hydroxylated wurtzite ZnO(10-10), with 3.0 terminal OH, 3.0 bridging OH and 3.0 H2O per nm², surface O atom (bonded to 3 Zn; accepting an H bond from O; 1.6 Å below the surface's top heavy atom; one of 4 alike) by r2SCAN+rVV10 -> shortest bond length O-Zn 1.91 Å, longest bond length O-Zn 1.93 Å, hydrogen-bond length from H to its acceptor (accepted from O) 1.68 Å